First-principles data

* ordered RuAl1.5Ga0.5 (C2, No. 5): r2SCAN E_f -0.70 eV per atom
* InSr2Te4Y (P2/m, No. 10): PBEsol E_f -1.29 eV per atom
* HfSnTe4 (C2/m, No. 12): r2SCAN+D3(BJ) E_f -0.53 eV per atom
* Nb5SSe3 (Cm, No. 8): r2SCAN E_f -0.86 eV per atom
* PdSc2Ti (P4/mmm, No. 123): MS0 E_f -0.40 eV per atom
* FeHfSb (P63mc, No. 186): r2SCAN (remark: doubtful) E_f -0.28 eV per atom
* CPbYb3 (Pm-3m, No. 221): PBEsol E_f -0.19 eV per atom
* Co3Ni5 (P4/mmm, No. 123): PBEsol E_f -0.01 eV per atom
* CdPtSi (Pnma, No. 62): MACE-MPA-0 (machine-learned potential) (remark: doubtful: it relaxed to a cell whose proportions differ from the given one's by over 8%) E_f -0.40 eV per atom
* NiPdSn2 (P21/m, No. 11): PBEsol E_f -0.35 eV per atom
* CuRuAl12 (R-3): MACE-MPA-0 (machine-learned potential) E_f -0.12 eV per atom
* Cl5MnMo (C2/c, No. 15): r2SCAN E_f -1.28 eV per atom
* β-cristobalite O2Si (Fd-3m, No. 227): r2SCAN E_f -3.04 eV per atom [experiment: formation enthalpy -216.1 kcal/mol (β-cristobalite, 298 K)]
* Ca3Sn2O7 (I4/mmm): r2SCAN+rVV10 (remark: doubtful: it includes the strain energy of another functional's geometry) E_f -2.59 eV per atom
* MgSe4TeZn4 (Imm2, No. 44): r2SCAN E_f -0.90 eV per atom
* SbCl5 (P63/mmc): r2SCAN (remark: doubtful: it includes the strain energy of another functional's geometry) E_f -0.83 eV per atom